Calculated properties

## Al3O3N in the amorphous state, reaction Al-N + NH3 → Al-NH2 + H-N of one molecule with one Al-N bond, at one 2.04 Å Al–N bond selected for a low transition-state energy, attacked Al coordinated by 1 O and 3 N, leaving N by 4 Al at 107°, 110° and 112° to that bond
PBE0-D3(BJ) on r²SCAN+rVV10 geometries results
remark: barely checked against measurements; a learned potential made the glass; other bonds change too; probably about 0.2 eV too low, to judge by coupled cluster on molecules; the search is unsure in glasses with a metal
transition-state energy (relative to the free gas and the empty glass): 0.95 eV

## Si2W [I4/mmm, #139], carbon hopping between interstitial positions, slowest direction, parallel to [001]
RPBE + harmonic transition-state theory on rescaled r²SCAN geometries and vibrations results
remark: not checked against measurements; most of the impurity would be trapped at vacancies, so a measured diffusivity would be lower
log10 of the diffusivity in m²/s (100 °C): -20.8
log10 of the diffusivity in m²/s (400 °C): -14.3
log10 of the diffusivity in m²/s (800 °C): -11.2
activation energy of diffusion (Arrhenius slope at 400 °C): 1.09 eV
log10 of the diffusion prefactor D0 in m²/s (400 °C): -6.1

## amorphous In-Ga-Zn-O (In:Ga:Zn = 4:1:1), In atom (neighbours O at 2.07, 2.11, 2.13, 2.17, 2.19 and 2.47 Å; nearest metal In at 3.23 Å; 5.08 Å from the defect) at an O vacancy with one H 2.0 Å away (charge 0; as H on metal; the missing O was bonded to 3 In and 1 Zn; the metals nearest to the vacant site are In at 1.9 Å, Ga at 1.9 Å, In at 2.5 Å, In at 3.0 Å and Zn at 3.0 Å)
HSE06 on r²SCAN geometries results
remark: a learned potential made the glass; the structure isn't a minimum in HSE06; it may ionize in a larger cell; this form is never the stable one in HSE06
net s spin on the atom (in its PAW sphere): 0.001 electrons
net p spin on the atom (in its PAW sphere): 0.000 electrons
net d spin on the atom (in its PAW sphere): 0.000 electrons

## gas-phase reaction of CuI with CH3OH giving the oxidative-addition product CuH(CH3O)I
PBE0-D3(BJ)//ωB97X-D3(BJ) results
remark: the same calculation in ωB97M-V missed its lab check on activation energies
activation enthalpy at 298 K (from separated reactants, triplet path): 255.3 kJ/mol

## a-InGaZnO4 surface at a coverage of 6.9 OH/nm², band of the symmetric N-C stretch of CH2 bonded to C and N (mixed with the N-Si stretch of SiH2 bonded to N and O; rock of CH3 bonded to C; the lower in wavenumber of 2 such; one mode per cell) at the reacting site before the step O-SiH2(NEt2)* + H2O → O-SiH2(OH)* + HNEt2 (earlier: SiH2(NEt2)2 binds at O-H and loses NEt2 as HNEt2), lateral cell size 1.2 nm²
r²SCAN+rVV10 results
remark: not checked against measurements; one small patch, and a learned potential made the glass
infrared intensity (per cell, field normal to the surface): 0.4 km/mol

## cubic TaN(100) from a bare start, with 5.2 N per nm² substituted, each by 2 O, lateral cell area of 0.77 nm²
r²SCAN+rVV10 results
remark: a rebuilt layer, which a real surface needn't reach; the slab may be too thin; the starting surface has a lower form
mean Bader charge before the modification (surface Ta bonded to 2 O of the added atoms): 1.90 e
mean Bader charge after the modification (surface Ta bonded to 2 O of the added atoms): 2.05 e
mean length of the intact back bonds to N before the modification (surface Ta bonded to 2 O of the added atoms): 2.219 Å
mean length of the intact back bonds to N after the modification (surface Ta bonded to 2 O of the added atoms): 2.125 Å

## gas-phase reaction RhCl3 + H2O2 → Rh(OOH)Cl2 + HCl
ωB97M-V//ωB97X-D3(BJ) results
remark: this method missed its lab check on activation energies; the saddle lies below the separated products; a ground state's spin is unsure
activation enthalpy at 298 K (from separated reactants, singlet path): -39.2 kJ/mol

## ferroelectric orthorhombic HfO2, tungsten atom occupying a hafnium lattice site, charge -2, spin 1, about C1 symmetry, nucleus: Hf with 7 O at 2.05 to 2.24 Å, 3.39 Å from the atom with the most spin
PBEsol on HSE06 geometries results
remark: this charge is never the stable one; the electron may be partly the host's own
net spin on the atom (in its Voronoi cell): 0.010 electrons

## silylated SiO2 (α-cristobalite, (101) face) with 2.4 –OSi(CH₃)₃ and 2.4 residual OH per nm², intact adsorbed imidazole, surface coverage 0.61 nm⁻²
r²SCAN on r²SCAN+rVV10 geometries results
remark: one of several forms of this termination
shift of the vacuum level by the adsorbate (relative to the adsorbate-free surface): -0.30 eV

## monoclinic O2Zr, defect pair of a hafnium atom occupying a zirconium lattice site and an yttrium atom occupying a zirconium lattice site, charge +1, spin 1, about C1 symmetry, nucleus: O with 2 Zr at 2.18 to 2.20 Å and 1 Y at 2.37 Å, with the most spin
hybrid DFT (HSE06) results
isotropic ¹⁷O hyperfine coupling a: -21.7 MHz
axial ¹⁷O hyperfine coupling b (A∥ = a + 2b): -61.2 MHz
quadrupole coupling eQVzz/h of ¹⁷O: -14.7 MHz
field-gradient asymmetry η: 0.27
net spin on the atom (in its Voronoi cell): 0.828 electrons
net s spin on the atom (in its PAW sphere): 0.011 electrons

## β-Ga2O3 [C2/m], Si on O's site, threefold (two tetrahedral Ga neighbors) O site, neutral, Si relaxed off the site, 1e20 defects/cm³
r²SCAN + T-matrix and Boltzmann transport results
remark: this method missed its lab check
mean phonon-defect scattering rate (1.5 THz): 2.7 ns⁻¹
mean phonon-defect scattering rate (2 THz): 14 ns⁻¹
mean phonon-defect scattering rate (3 THz): 120 ns⁻¹
mean phonon-defect scattering rate (4 THz): 120 ns⁻¹
mean phonon-defect scattering rate (6 THz): 130 ns⁻¹

## alpha-Al2O3 [R-3c, #167], defect pair of a hafnium atom occupying an aluminum lattice site and an oxygen vacancy defect, charge -2, spin 1/2, about C1 symmetry, nucleus: O with 4 Al at 1.88 to 1.93 Å, 3.38 Å from the atom with the most spin
hybrid DFT (HSE06) results
principal ¹⁷O hyperfine value (smallest in size): -28.0 MHz
principal ¹⁷O hyperfine value (middle in size): -28.1 MHz
principal ¹⁷O hyperfine value (largest in size): -36.9 MHz
core-polarization part of the isotropic ¹⁷O hyperfine coupling: 1.75 MHz

## β-N4Si3, phosphorus atom occupying a nitrogen lattice site, defect in charge state -2 on the 6h N site, P in off-site relaxation, free carriers not counted as phonon scatterers, 1×10²⁰ cm⁻³, directional average
r²SCAN + T-matrix and Boltzmann transport results
remark: this method missed its lab check on dopants that give free carriers; the defect's scattering is probably a little low; this method makes the pure crystal's conductivity far too high; a defect's relative effect may be much too large
reduction of the lattice thermal conductivity at 300 K: 60 %

## unsupported 6-cation-layer ZrO2 (101) slab cleaved from the tetragonal P42/nmc phase, indices based on a 3.6 × 3.6 × 5.2 Å cell, 2 H2O uptake on each face, 2 Gd on the Zr sublattice with 1 O vacancy per 45 Å² cell, dopants in the innermost layers
one-shot HSE06 on r²SCAN+rVV10 orbitals and geometries results
remark: not checked against measurements
solution energy (taking up bixbyite Gd2O3 and giving off monoclinic ZrO2): -0.113 eV per Gd

## organosilicate glass (SiCOH) with one methyl group to each Si (modelled as Si22C22O33H66), reaction Si-CH3 + H2S → Si-SH + CH4 of one molecule with one Si-CH3 bond, at one 1.85 Å bond picked for a low product, with the attacked Si bonded to 2 O and 2 C, and the leaving C to 3 H and 1 Si at angles of 111°, 111° and 112° to the bond
transition-state theory on r²SCAN+rVV10 results
remark: not checked against measurements; the glass is a bond-switching model; may be several orders of magnitude too high; no tunnelling or back reaction
log10 of the rate constant in s⁻¹ (once the molecule is beside the bond, 25 °C): -23.9
log10 of the rate per bond in s⁻¹ (in equilibrium with the gas at 1 bar, 25 °C): -28.6

## clean W(110), surface W atom (bonded to 10 W, and to F of the adsorbate; level with the adsorbate-free surface's top heavy atom; one of 8 alike) beside the adsorbed product of the step WF4* → WF3* + F* (earlier: WF6 dissociates at its bond to F, then the fragment gives F to the face), surface coverage 0.88 nm⁻²
r²SCAN on r²SCAN+rVV10 geometries results
remark: the product may have lower forms
Bader charge of W (ground state): 0.24 e
Bader charge of W (with the core hole, counting its charge): -0.30 e
range of the initial-state W 4f7/2 shifts over the like atoms (highest less lowest): 0.17 eV

## Ti [P63/mmc, #194], Sn_Ti at the unstable stacking fault along the 1/3[-12-10] slip path on (10-10)
DFT (r2SCAN) results
remark: not checked against measurements; this method probably overstates the magnetism
segregation energy (on the site nearest the fault plane, negative if bound): -0.086 eV
segregation energy (on the lowest site near the fault, negative if bound): -0.296 eV

## PtAl2 [Fm-3m], free-standing 1.46 nm diameter [110] nanowire, 41 atoms per repeat, as Al27Pt14
PBEsol on rescaled r²SCAN geometries results
remark: this method missed its lab check on elements' work functions
work function: 4.30 eV

## solid Mg2(C8H11N2)2(tBu)2 (C8H11N2 has SMILES CC(C)N=Cc1ccc[n-]1), molecular solid, P-1, 1 f.u. per primitive cell
rev-vdW-DF2 results
density: 1.132 g/cm³
lowest optical phonon wavenumber at Γ: 45 cm-1

## rhombohedral Bi2Te3 [R-3m, #166], interstitial zinc atom
hybrid DFT (HSE06) results
remark: a further charge may be stable; a lower state may be missing; this method missed its lab check
highest stable charge: 2 e
lowest stable charge: 0.00 e

## amorphous gallium zinc oxide with an atomic Ga:Zn ratio of 2:1, Ga atom (bonded to 4 O; 3.81 Å from the defect) at interstitial H (charge -1; as a hydroxyl; nearest metals Ga at 2.4 Å, Zn at 2.5 Å, Ga at 2.7 Å, Zn at 2.8 Å and Ga at 2.9 Å)
HSE06 on r²SCAN geometries results
remark: such values missed their lab check; a learned potential made the glass; metals trap two of the electrons; includes a lasting rearrangement of the glass
quadrupole coupling C_Q of ⁷¹Ga: -18.1 MHz

## the second transition state in the aqueous cleavage of the Si-O bond of Si(OSiH3)2F-OSiH3 (a cluster model of SiO2) by HF with H3O⁺, 3 further explicit waters, etchant at 1 mol/L, its parts already together, associative path; at this point: H transfer
B3LYP-D4/C-PCM results
magnitude of the imaginary frequency: 479 cm-1

## gaseous Zr(OH)3, name: trihydroxozirconium
G0W0@ωB97X-D3(BJ)//ωB97X-D3(BJ) results
remark: not checked against measurements
binding energy of occupied level 1 (counted from the highest, with levels of like energy grouped): 6.4 eV
binding energy of occupied level 2 (counted from the highest, with levels of like energy grouped): 11.4 eV
binding energy of occupied level 3 (counted from the highest, with levels of like energy grouped): 12.0 eV
binding energy of occupied level 4 (counted from the highest, with levels of like energy grouped): 16.3 eV
binding energy of occupied level 5 (counted from the highest, with levels of like energy grouped): 17.0 eV
binding energy of occupied level 6 (counted from the highest, with levels of like energy grouped): 29.6 eV

## WF6 adsorbed on bare zinc-blende ZnS(110), coverage 0.82 per nm², intact
r²SCAN+rVV10 results
remark: this method missed its lab check
adsorption energy (negative if bound): -0.46 eV

## amorphous SiBCN with 8% H (modelled as Si28B24N54C8H10), reaction Si-N + CH3OH → Si-OCH3 + H-N of one molecule with one Si-N bond, mean over 3 typical bonds
r²SCAN+rVV10 results
remark: this method missed its lab check on reaction energies; the glass is a bond-switching model; this glass's gap and easiest reactions may be those of defects; many such bonds gave no path; at some sites the attacked bond doesn't fully break
reaction energy (from the free gas and the empty glass, negative if favourable): 1.62 eV

## Ta-substituted R3m InGaZnO4 (In-site fraction 4%, dopant density 4.9×10²⁰ cm⁻³), Ga and Zn ordered into separate layers, periodic impurities in the neutral charge state, lattice vectors from r2SCAN before doping, SOC off
TASK on r²SCAN geometries results
remark: not checked against measurements
theoretical band gap of the undoped host: 2.669 eV

## Ru2Al3 [I4/mmm], Ge on Al's site, the lowest of the inequivalent sites, rich limits set by the pure elements or spontaneous vacancies, ignoring other compounds
PBEsol on r²SCAN geometries results
remark: not checked against measurements
solution energy (Ru-rich, Ge from bulk Ge): -0.79 eV
solution energy (Al-rich, Ge from bulk Ge): 0.33 eV

## Si(NH2)2(OH)-N(SiH3)2 + 2 HF reaction in water (Si–N cleavage, silicon nitride cluster model), associative route in 1 M pre-associated etchant with 3 extra explicit solvent waters
ωB97M-V/SMD//B3LYP-D4 results
remark: this method missed its lab check
electronic energy of the third intermediate relative to the separated reactants (adduct): -202.3 kJ/mol
electronic energy of the fourth transition state relative to the separated reactants (2 H transfers): -119.2 kJ/mol
electronic energy of the fourth intermediate relative to the separated reactants (adduct): -125.8 kJ/mol
electronic energy of the fifth transition state relative to the separated reactants (H transfer): -115.9 kJ/mol
electronic energy of the fifth intermediate relative to the separated reactants (adduct): -134.4 kJ/mol
electronic energy of the sixth transition state relative to the separated reactants (Si-N breaks): -127.2 kJ/mol

## amorphous indium zinc oxide with an atomic In:Zn ratio of 2:1, Zn atom (bonded to 4 O at 1.92 to 2.16 Å), melt-quench model no. 3, without defects
LAK on r²SCAN geometries results
remark: such values missed their lab check; a learned potential made the glass
quadrupole coupling C_Q of ⁶⁷Zn: 30.6 MHz

## sinoite (N2OSi2), defect pair of an aluminum atom occupying a silicon lattice site and oxygen on the nitrogen site, charge +1, spin 1/2, about C1 symmetry, nucleus: N with 2 Si at 1.76 to 1.78 Å and 1 Al at 1.90 Å, with the most spin
r²SCAN on HSE06 geometries results
remark: in a test radical the isotropic part was over 25% off the all-electron value
isotropic ¹⁴N hyperfine coupling a: 35.5 MHz
axial ¹⁴N hyperfine coupling b (A∥ = a + 2b): 29.0 MHz

## scission of the boron–oxygen bond of BF2-OSi(OH)3, a cluster model of borosilicate glass, by HF2⁻ accompanied by NH4⁺ in water, associative route in 1 M pre-associated etchant with 3 extra explicit solvent waters
r²SCAN-D4/SMD//B3LYP-D4 results
remark: this method missed its lab check; no saddle was found, so a constrained structure stands in for it
Gibbs energy of the first transition state relative to the separated reactants (B-F forms and H transfer, 25 °C): 2.7 kJ/mol
Gibbs energy of the third transition state relative to the separated reactants (B-O breaks, 25 °C): 42.8 kJ/mol

## dissociation of adsorbed Si3H8 into adsorbed SiH3SiH2SiH2 and adsorbed H on Ni-terminated δ-Ni2Si(100), axes ordered b < a < c, at a PF3 precoverage of 2.9 nm⁻², simulation cell of 1.05 nm² in the surface plane
rev-vdW-DF2 results
remark: this method missed its lab check on clean surfaces' barriers; the layer rearranges into a higher form than its reference, and a lower one may exist; an adsorbate has partly split
reverse activation barrier from the separately adsorbed products: 0.36 eV